| Crystal | Space group | Method | Remark | Formation energy [eV per atom] |
|---|---|---|---|---|
| tetragonal In2GaAl2As5 | I-4m2 | DFT-LDA | doubtful: it includes the strain energy of another functional's geometry | -0.31 |
| trigonal Mg2TaO3 | P-3m1 | DFT-LDA | doubtful: it includes the strain energy of another functional's geometry | -2.62 |
| stannite-type Cu2CoGeSe4 | - | GGA-PBEsol | not the ground state | -0.17 |
| Cs3InF4 | R3m | HSE | - | -2.50 |
| monoclinic C5H3Cl2HgI2P | C2/c | rVV10 | - | -0.17 |
| monoclinic C7H3F2N | P21/m | rVV10 | - | -0.30 |
| rhombohedral GaBiSe2 | R-3m | MACE-MPA-0 (machine-learned potential) | - | -0.33 |
| SrFeSn3 | I4mm | PET-OMat-S (machine-learned potential) | - | -0.25 |